DFT results

[r2SCAN+U+rVV10] VCl3·6H2O in P2_1/c, No. 14: band gap pressure coefficient = 6.8 meV/GPa, calculated V(dE_g/dV) = -0.15 eV, calculated hydrostatic deformation potential of the lowest direct gap (dE/d ln V) = -0.12 eV, logarithmic volume derivative of the magnetic moment = -0.01, modulus of hydrostatic compression = 21.2 GPa
[r2SCAN shifted to the HSE06 gap] HfTiRh2Bi2 in Pm, No. 6: refractive index extrapolated to infinite wavelength = 4.24, ε∞ = 18.0, RI at 589 nm = 5.82, Δn(λ → ∞) = 0.013, birefringence Δn at 589 nm = 0.091, direct absorption edge (α = 1 μm⁻¹) = 1.33 eV
[r2SCAN shifted to the HSE06 gap] RhV3O9 in C2/c: calculated absorption onset relative to the band gap = 0.22 eV, direct absorption edge (α = 10 μm⁻¹) = 2.88 eV, α at 589 nm (direct transitions only) = 0.00 per μm, theoretical maximum power conversion efficiency of a 0.5 μm thick solar cell from direct absorption = 13.4 %
[r2SCAN meta-GGA] La4YGa5 in P4/mmm: stiffness coefficient c11 = 80.5 GPa, stiffness coefficient c12 = 45.1 GPa, stiffness coefficient c13 = 50.2 GPa, stiffness coefficient c33 = 76.8 GPa, stiffness coefficient c44 = 42.5 GPa, stiffness coefficient c66 = 48.1 GPa
[r2SCAN+rVV10] C12H12NaO12Sm in C222_1, No. 20: electron effective mass along c = 1.8 m_e, electron effective mass along the a axis = 3.4 m_e
[r2SCAN meta-GGA] Ba2NpF8 in C2/m, No. 12: cell volume per atom = 15.6 Å^3/atom
[r2SCAN meta-GGA] ZrPtAl2 in Cmcm: total DOS at the Fermi energy calculated with SOC = 0.32 per eV per atom, atomisation energy per atom including spin-orbit effects = 5.46 eV per atom
[r2SCAN meta-GGA] Ba5AgSi2 in I4/mcm, No. 140: number of interstitial electrons per formula unit = 0.10
[r2SCAN meta-GGA] Zr3Mn2Ni4 in P-1, No. 2: worst-axis resistivity scaling figure of merit ρ0 × λ = 19.6 ×10⁻¹⁶ Ω m², charge-current spin polarization Pj = 48 %
[r2SCAN+U] Na2PbNpF8 in Pmmm, No. 47: calculated Eg = 1.94 eV
[r2SCAN meta-GGA] LiMg3Zn in Cmcm, No. 63: density of states at the Fermi level = 0.23 per eV per atom
[r2SCAN meta-GGA] Sc3ZrCu2 in P4mm, No. 99: 3d-projected local density of states at the Fermi level per eV per scandium atom = 1.01, 4d-projected local density of states at the Fermi level per eV per zirconium atom = 1.49, 3d-projected local density of states at the Fermi level per eV per copper atom = 0.13
[r2SCAN shifted to the HSE06 gap] Rb2LiCoH6 in P-3m1, No. 164: ordinary index no at 589 nm (E ⊥ c) = 1.69, index of refraction along c at a wavelength of 589 nm = 1.73
[r2SCAN meta-GGA] Sr2AlSi in P2_1/m, No. 11: formation enthalpy = -0.41 eV per atom
[r2SCAN+rVV10] Y8Sn3BiTe4 in R-3m, No. 166: plasma energy = 2.76 eV, root mean square (RMS) electron velocity on the Fermi surface = 6.94 ×10⁵ m/s, bulk resistivity × electron mean free path = 45.3 ×10⁻¹⁶ Ω m², lowest free-carrier plasma energy = 2.72 eV, max. plasma freq. = 2.77 eV, product of resistivity and electron mean free path along the most favourable axis = 44.6 ×10⁻¹⁶ Ω m²
[r2SCAN meta-GGA] RhCuZnIn in F-43m, No. 216: interband contribution to ε2 at 0.5 eV = 36, interband contribution to ε2 at 0.75 eV = 12, interband contribution to ε2 at 1 eV = 4.9, interband contribution to ε2 at 1.25 eV = 2.6, interband contribution to ε2 at 1.5 eV = 3.5, interband contribution to ε2 at 2 eV = 7.7